DFT results

| Crystal | Symmetry | Case | Theory | Remark | Result |
|---|---|---|---|---|---|
| the gas-phase reaction Ru(EtCp)Me(CO)2 + H2 → Ru(EtCp)H(CO)2 + CH4 | - | - | transition-state theory on CCSD(T)//PBE0-D3(BJ) | not checked against measurements; oxidative addition wasn't searched | log10 of the pseudo-first-order rate constant in s⁻¹ at 100 Pa of co-reactant and 200 °C -18.7; log10 of the pseudo-first-order rate constant in s⁻¹ at 100 Pa of co-reactant and 300 °C -14.7; log10 of the pseudo-first-order rate constant in s⁻¹ at 100 Pa of co-reactant and 400 °C -11.8 |
| amorphous In-Ga-Zn oxide (In:Ga:Zn = 2:3:1) | - | O atom (neighbours Ga at 1.81 Å (which has 4 O), Ga at 1.87 Å (3 O), In at 2.24 Å (5 O); 2.45 Å from the defect) at an O vacancy holding one H (charge +1; as H on metal; the missing O was bonded to 2 In and 1 Ga; nearest metals Ga at 1.7 Å, In at 2.1 Å, In at 3.3 Å, In at 3.5 Å and Ga at 3.6 Å) | DFT-r2SCAN | not checked against measurements; a learned potential made the glass; without the cell's charged background, about 0.2 eV higher per unit of positive charge; with the core hole its sign may differ | O 1s XPS binding energy shift (initial-state approximation) referenced to the mean of all O sites in the defect-free film 0.30 eV; O 1s binding energy shift in the initial-state approximation, relative to the same atom without the defect 0.31 eV |
| hydroxylated monoclinic HfO2(-111), with 2.3 terminal OH and 2.3 bridging OH per nm² | - | reaction O-H* + O-HfCl3* → (O)2HfCl2* + HCl (later ligand exchange; following O-H* + HfCl4 → O-HfCl3* + HCl; the grafted Hf is bonded to two O and one OH of the surface), 1.31 nm² cell | r²SCAN+rVV10 | - | change in activation barrier due to zero-point energy -0.12 eV; ZPE correction to the reaction energy, with separated products as the final state -0.15 eV |
| splitting of chemisorbed CH3NCH2 into adsorbed CH3NCH and a hydrogen adatom on Si-terminated NbSi2(10-12) | - | - | optB88-vdW//rev-vdW-DF2 | not checked against measurements | surface reaction energy ΔE, each adsorbate in its own cell -0.06 eV |
| As in place of one N atom 4.3 Å below the TiN(100) surface | - | - | r²SCAN+rVV10 on rescaled rev-vdW-DF2 geometries | the same calculation in rev-vdW-DF2 missed its lab check on pure metals; run without spin, though it may be magnetic | substitution energy (As taken from gaseous AsH3 minus 3/2 H2, N returned to gaseous NH3 minus 3/2 H2) 4.98 eV |
| hexagonal Al0.75Sc0.25N (layered, basal planes fixed flat) with site occupancies of 4.17% Mg (cation) and 4.17% O (anion) | - | stress-free, one quasi-random Al34Sc12Mg2N46O2 cell | HSE06 on r²SCAN+rVV10 geometries | this method missed its lab check | theoretical band-gap energy (counting any defect levels) 3.01 eV |
| amorphous ternary oxide containing indium and zinc in a mole ratio of 1 to 1 | - | O atom (bonded to 3 In and 1 Zn at 2.06 to 2.30 Å), defect-free, quenched sample 3 | r²SCAN with semicore states | such values missed their lab check; a learned potential made the glass | ¹⁷O quadrupole coupling constant (C_Q) -2.83 MHz |
| 2H-MoS2 (P63/mmc) with 6.25% of the S atoms replaced by P (2.3×10²¹ cm⁻³) | - | bulk layered crystal, periodic array of neutral dopants, at the undoped r2SCAN+rVV10 lattice, no spin-orbit coupling | HSE06 on r²SCAN+rVV10 geometries | not checked against measurements | free holes per dopant 1; theoretical energy gap of the pure host crystal 1.489 eV |
| amorphous ternary oxide containing indium and gallium in a mole ratio of 1 to 1 | - | O atom (bonded to 3 In and 1 Ga at 1.90 to 2.36 Å), defect-free, quenched sample 1 | HSE06 on r²SCAN geometries | such values missed their lab check; a learned potential made the glass | ¹⁷O quadrupole coupling constant (C_Q) -3.29 MHz |
| Ni(CH2CHCH2)Cp adsorbed on Si-terminated NiSi2(111) precovered with 5.2 I per nm² | - | 1.15 nm² cell | optB88-vdW//rev-vdW-DF2 | the same calculation in rev-vdW-DF2 missed its lab check on clean surfaces | formation energy (against Ni(CH2CHCH2)Cp(g)) -1.19 eV |
| isolated slab with 8 metal-atom layers built from bulk ferroelectric Pca21 Hf0.5Zr0.5O2 in the (011) orientation | - | polar axis c, Hf and Zr in alternate planes, with 5 H2O taken up on each face per 37 Å² cell | r²SCAN+rVV10 | this method missed its lab check; includes the effect of the field from its faces' net charge; rough, as the bare film leaves this phase | binding energy per adsorbed H2O relative to the pristine film (negative for favorable binding) -1.083 eV |
| C diffusion into the Ir(100) surface | - | 1.7 C atoms/nm², from its most stable site up to 2.15 Å deep to that 2.15 to 4.3 Å deep | rev-vdW-DF2 + harmonic transition-state theory | the real surface reconstructs, unlike this one | log₁₀(k/s⁻¹) at 200 °C -6.3; log₁₀(k/s⁻¹) at 300 °C -3.0; log₁₀(k/s⁻¹) at 400 °C -0.7 |
| polar orthorhombic (Pca21) Hf0.5Zr0.5O2 with Gd on 6.25% of the cation sites and compensating vacancies on 1.56% of the O sites | - | stress-free, one quasi-random Hf15Zr15Gd2O63 cell | DFT-r2SCAN | - | mean strain-clamped static permittivity, electronic plus ionic 23.8; εa at fixed strain (static, long axis) 20.5; static dielectric tensor component ε22 at constant strain 25.2; polar-axis (c) static dielectric constant, strain-clamped 25.7 |
| gas-phase reaction Al(CH3CH(CH2)CH3)2(Me-amd) → Al(CH3CH(CH2)CH3)(Me-amd)(CH2) + CH3CHCH3 | - | Me-amd: N,N'-dimethylacetamidinate | a collision-limit estimate on ωB97M-V//PBE0-D3(BJ) with Lindemann falloff | not checked against measurements | log10(k_max / s⁻¹) at 300 °C in 100 Pa N2, with k_max an upper bound on the rate constant -9.7 |
| dehydrated surface of amorphous SiO2 bearing strained, exposed Si centers and 1.4 free OH groups per square nanometer | - | reaction MoOCl4 → MoOCl3* + Cl*, 1.45 nm² cell, gas at 10 Pa | transition-state theory on ωB97M-V//r²SCAN+rVV10 | r2SCAN+rVV10 missed its lab check on sticking probabilities; a higher saddle may lie on the way; an upper limit; no saddle was found; one patch of a glass that a learned potential made; the slab has a lower form | log10 of the site-normalised net rate (s⁻¹) at 150 °C, parallel reactions not considered 4.2; log10 of the site-normalised net rate (s⁻¹) at 250 °C, parallel reactions not considered 4.2; log10 of the site-normalised net rate (s⁻¹) at 350 °C, parallel reactions not considered 4.1; log10 of the site-normalised net rate (s⁻¹) at 450 °C, parallel reactions not considered 4.1 |
| amorphous Al2O3 with 7.2 F per nm² | - | reaction SiMe3(NMe2) → SiMe3* + NMe2* (SiMe3(NMe2) = (dimethylamino)trimethylsilane), 1.11 nm² cell | optB88-vdW//r²SCAN+rVV10 | not checked against measurements; a product has no bond to the surface, and might desorb; one patch of a glass that a learned potential made; the slab has a lower form | reaction energy from the separated reactants to the adsorbed products -1.01 eV |
| the gas-phase ion-pair formation e⁻ + GeCl3(OSiMe3) → GeCl3⁻ + OSiMe3⁺ (rearranged) + e⁻ | - | - | PBE0-D3(BJ)//ωB97X-D3(BJ) | not checked against measurements | thermochemical reaction threshold ΔE(0 K) 6.53 eV |
| solid Ta(C5H15N2Si)2(C6F5N)Cl (C5H15N2Si has SMILES CN(C)[N-][Si](C)(C)C, C6F5N has SMILES [N-2]c1c(F)c(F)c(F)c(F)c1F) | - | molecular crystal, space group P21/c, 4 formula units per primitive cell | rev-vdW-DF2 | - | mass density 1.713 g cm⁻³; unit-cell length along the unique axis 7.838 Å |
| AlN(10-10), with one F on each top Al and one H on each top N | - | surface Al atom (bonded to 4 N; 2.4 Å below the surface's top heavy atom; one of 6 alike) | PBEsol ΔSCF on r²SCAN+rVV10 geometries | its lab check passed, but had no case like this; its calibration, in a metal, may not carry over | Al 2p3/2 ionization potential (IP, relative to vacuum, aligned to one experimental line) 80.02 eV |
| Ba3Ge5 | #63 | r2SCAN structure, axes b < a < c | DFT-HSE06 | - | ⟨vF⟩ 4.09 ×10⁵ m/s |
| amorphous phase of Si2N2O | - | one Ne atom, at one cell's bottleneck, in a ring of 5 Si, 4 N and 1 O atoms, centred 1.85 Å from the nearest atom of the undisturbed glass, closest contact Ne to O 2.19 Å | rev-vdW-DF2 on r²SCAN+rVV10 geometries | not checked against measurements; a learned potential made the glass | bottleneck energy of the easiest permeation path through the glass, relative to the permeant in vacuum 2.43 eV; diffusion activation energy ED (maximum along the most favourable pathway through the glass, measured from the most stable site) 2.48 eV |
| (110) surface of molybdenum with a 2×1 superstructure of oxygen in threefold hollows at half-monolayer coverage | - | surface Mo atom (bonded to 2 O and 10 Mo, and to N of the adsorbate; 1.0 Å below the adsorbate-free surface's top heavy atom) beside intact adsorbed NO, coverage 0.89 per nm² | r²SCAN+rVV10 | a bond of the surface opens | smallest bond length d(Mo–O) 2.02 Å; longest Mo–O bond length 2.04 Å; smallest bonded Mo–Mo distance 2.64 Å; longest Mo–Mo bond length 3.24 Å; Mo–N(ads) bond length 2.06 Å |
| gas-phase reaction CoCp(CO) + cyclo[NHSiH2NHSiH2] → CoH(cyclo[NSiH2NHSiH2])Cp(CO) | - | second reactant: a molecular model of a silazane ring of two Si; surface modeled: silicon nitride | transition-state theory with Eckart tunneling on ωB97M-V//ωB97X-D3(BJ) | not checked against measurements; a structure keeps a stray imaginary mode; needs a change of spin, so may be far slower | log₁₀ k∞ at 100 °C (singlet PES, k∞ in cm³ molec⁻¹ s⁻¹) -27.4; log₁₀ k∞ at 200 °C (singlet PES, k∞ in cm³ molec⁻¹ s⁻¹) -25.1; log₁₀ k∞ at 300 °C (singlet PES, k∞ in cm³ molec⁻¹ s⁻¹) -23.5; log₁₀ k∞ at 400 °C (singlet PES, k∞ in cm³ molec⁻¹ s⁻¹) -22.3 |
| InGaZnO4 (amorphous) | - | Zn atom (with a share of the trapped electrons; neighbours O at 1.89, 1.98 and 2.00 Å; nearest metal In at 2.68 Å; 2.27 Å from the defect) at an O vacancy holding one H (charge -1; as H on metal; the missing O was bonded to 1 In, 1 Ga and 2 Zn; nearest metals Ga at 2.0 Å, In at 2.1 Å, Zn at 2.3 Å, Zn at 2.4 Å and In at 3.6 Å) | HSE06 on r²SCAN geometries | such values missed their lab check; a learned potential made the glass; it may ionize in a larger cell; metals trap two of the electrons, and in HSE06 such forms are almost never as stable as charge +1 | ⁶⁷Zn quadrupole coupling constant (C_Q) -25.6 MHz; electric field gradient asymmetry parameter 0.34 |
| hydrogen-passivated silicon (110) surface outside the reaction site | - | reaction CH3* + H* → CH4(g) (recombinative desorption) at two bonded surface atoms (Si-CH3 and Si-H), 1.25 nm² cell | r²SCAN+rVV10 | - | zero-point-energy correction to the energy barrier from the initial state of the path -0.10 eV; ZPE correction to the reaction energy, with separated products as the final state 0.00 eV |
| Rh2Si | #62 | C in an interstitial position | r²SCAN + defect scattering theory | not checked against measurements | direction-averaged residual resistivity per atomic percent in the dilute limit 59.6 μΩ cm per at.%; specific residual resistivity along the a axis (dilute limit) 66.3 μΩ cm per at.%; dilute-limit defect resistivity per at.% for current along b 65.5 μΩ cm per at.%; specific residual resistivity along the c axis (dilute limit) 46.8 μΩ cm per at.% |
| Ru(CH3C(O)CHC(CH2)O) on the Ru(0001) surface | - | - | r²SCAN+rVV10//rev-vdW-DF2 | the same calculation in rev-vdW-DF2 missed its lab check | ΔE_form (ref. Ru(s), CH4(g), H2O(g), H2(g)) 5.39 eV |
| Er-doped wurtzite AlN with Er on 8.33% of cation sites | - | stress-free, one quasi-random Al44Er4N48 cell, lowest unconstrained path found for polarization reversal in 48 formula units | r²SCAN+rVV10 | 4f levels left out | VTS per cation 22.11 Å3; c/a at the transition state 1.598; theoretical band-gap energy (at the transition state) 3.89 eV |
| c-In2O3 | - | substitutional Al on the In site, on the In site with 6 O neighbours at a mean 2.19 Å, net spin 1 μB at charge +1 and 0 μB at charge 0, in a metastable form at charge 0 | DFT-r2SCAN | such barriers missed their lab check, and real ones can be far lower | classical barrier to electron trapping by the defect in charge state +1, from configuration-coordinate curves 0.04 eV |
| the reaction Al(CH3)2Br* → Al(CH3)Br* + CH3* on Al-terminated Al3Ta(110) | - | - | RPBE//rev-vdW-DF2 | no saddle was found on the path; the top lies below the separated reactants or products | maximum energy along the proposed reaction path, relative to the adsorbed reactant -0.01 eV; maximum energy along the proposed reaction path, relative to the gas-phase reactant -0.65 eV |
| otherwise H-covered 4H-SiC(000-1) with bilayer steps | - | reaction N2(g) → N2* (addition to dangling bonds; one N atom bonds to each site) at an atom of a step's edge and a top atom bonded to it (bare Si and bare C), 2.62 nm² cell | rev-vdW-DF2//r²SCAN+rVV10 | not checked against measurements | adsorption energy before reaction (negative if bound) -0.15 eV; E_rxn (product vs. separated reactants) 0.77 eV |
| substitutional N on the O site in amorphous In-Zn-O (In:Zn = 1:5) | - | at an O site originally bonded to Zn at 2.00 Å, Zn at 2.11 Å, In at 2.15 Å, In at 2.21 Å | HSE06 (relaxed in HSE06) | a learned potential made the glass; not checked against measurements, and a related check on crystals missed; the RPA puts such levels lower in energy; one site in one model | (+/−) defect level below the bottom of the conduction band 0.39 eV |